First-principles data

According to HSE06 on r2SCAN geometries, Ge-doped cubic BN (F-43m) with 1.56% of the N sites substituted (1.3×10²¹ cm⁻³) (without spin-orbit coupling, r2SCAN cell size and shape kept as before doping, periodically spaced neutral dopants, local point group 3m) (remark: not checked against measurements; another form is close in energy, and other methods may prefer it) has a theoretical mean energy of the second-lowest minority-spin impurity band in the gap above the valence band edge of 3.54 eV, a theoretical E_min − E_VBM of the second-lowest minority-spin in-gap impurity band of 3.26 eV, a theoretical top edge of the second-lowest spin-minority impurity band in the band gap relative to the valence band maximum of 3.78 eV, a filling fraction of the second-lowest in-gap impurity band in the minority-spin channel of 0.0 %, a Ge site projection of the second-lowest impurity band in the minority-spin gap of 36 % and a contribution of the neighbors of Ge to the second-lowest minority-spin impurity band in the gap of 30 %.
According to r2SCAN+rVV10//rev-vdW-DF2, the reaction Ni(CO)* → Ni* + CO* on Ni/Si-terminated NiSi(010) (axes b < a < c) (remark: this method puts whole depositions too far uphill) has a reaction energy for separately adsorbed reactants and products of 0.52 eV.